First-principles data

SrC2N2S2 [C2/c], (001)-plane biaxial strain: -3%, cell clamped out of plane / PBEsol / hole mass (harmonic mean over directions) 1.629 m_e / energy relative to the unstrained cell 8.806 meV/atom / mean in-plane stress, positive in tension -2.586 GPa
Mo2S3Se [Pmm2], biaxially strained by +2.4% in the (010) plane / PBE+D3(BJ) / hole mass (harmonic mean over directions) 0.660 m_e / energy relative to the unstrained cell 15.68 meV/atom / mean in-plane stress, positive in tension 5.828 GPa
Mg2AsBr [R3m] / r²SCAN+D3(BJ) (remark: doubtful) / hole mass (harmonic mean over directions) 0.366 m_e
ScTaCl8 [P2] / PBE+D3(BJ) (remark: doubtful) / hole mass (harmonic mean over directions) 2.136 m_e
Li2TaAsO6 [R3] / TPSS / hole mass (harmonic mean over directions) 2.333 m_e
Pb3Ti2SnO9 [Pm], +0.75% biaxial strain in the (001) plane / LAK / hole mass (harmonic mean over directions) 0.687 m_e / energy relative to the unstrained cell 0.865 meV/atom / mean in-plane stress, positive in tension 1.616 GPa
Sn3Ge3N8 [R-3m], +2.25% biaxial strain in the (0001) plane, other dimensions held / PBE+D3(BJ) (remark: doubtful) / hole mass (harmonic mean over directions) 1.082 m_e
ZrHf3O8 [Pm], on the lattice of ZrTi3O8 / PBE (remark: doubtful) / hole mass (harmonic mean over directions) 4.088 m_e
In2GaAlO6 [P-6m2], +1.5% shear strain between [0001] and [11-20] / PBE (remark: doubtful) / hole mass (harmonic mean over directions) 1.924 m_e
tin(II) oxide [Pmn21], ε = +2% along [001], all other strain components zero / PBE+D3(BJ) / hole mass (harmonic mean over directions) 0.866 m_e
Ta2O5 [I4/mmm] / PBEsol (remark: doubtful) / hole mass (harmonic mean over directions) 1.502 m_e
rubidium hydroxide [Cmcm], [010], [001] shear strain component = +3% / LDA / hole mass (harmonic mean over directions) 1.579 m_e / energy relative to the unstrained cell 0.030 meV/atom / shear stress 0.055 GPa
Sr2HfZrO6 [I4/m], biaxially strained by -1.5% in the (001) plane / PBE (remark: doubtful) / hole mass (harmonic mean over directions) 1.357 m_e
Na2TaNbO6 [R-3], -2% uniaxial strain along [0001] / r²SCAN+rVV10 (remark: doubtful) / hole mass (harmonic mean over directions) 3.522 m_e
SnSi5C6 [Cm], +2.4% biaxial strain in the (001) plane, other dimensions held / PBEsol / hole mass (harmonic mean over directions) 0.525 m_e / energy relative to the unstrained cell 18.94 meV/atom / mean in-plane stress, positive in tension 10.75 GPa
Zr3HfO8 [Pmm2], uniaxial strain ∥ [100]: +1.5% / PBEsol (remark: doubtful) / hole mass (harmonic mean over directions) 1.596 m_e
Si6Ge5Sn [P3m1] / revPBE (remark: doubtful: the gap is so narrow that the bands may be inverted) / hole mass (harmonic mean over directions) 0.156 m_e
Bi2S3, sheet, -1% biaxial strain in its plane / PBEsol / hole mass (harmonic mean over directions) 0.867 m_e / energy relative to the unstrained cell 1.770 meV/atom / mean in-plane stress, positive in tension -0.991 N/m
SnSiO4 [P2], (100)-plane biaxial strain: +2.4%, cell clamped out of plane / PBEsol / hole mass (harmonic mean over directions) 4.007 m_e / energy relative to the unstrained cell 2.694 meV/atom / mean in-plane stress, positive in tension 1.661 GPa
copper antimony disulphide [Pnma] / PBEsol / hole mass (harmonic mean over directions) 2.367 m_e
Ge8SSe4Te3 [Pm], +4.5% uniaxial strain along [010], other dimensions held / rev-vdW-DF2 / hole mass (harmonic mean over directions) 0.439 m_e / energy relative to the unstrained cell 11.76 meV/atom / uniaxial stress, positive in tension 3.303 GPa
Sr2SI2 [Ibam] / PBE (remark: doubtful) / hole mass (harmonic mean over directions) 2.086 m_e
In2ScAlO6 [Cm], -1% uniaxial strain along [100] / LDA (remark: doubtful) / hole mass (harmonic mean over directions) 2.843 m_e
MgZnO2 [P3m1], biaxially strained by -1.5% in the (0001) plane / mBJ / hole mass (harmonic mean over directions) 1.469 m_e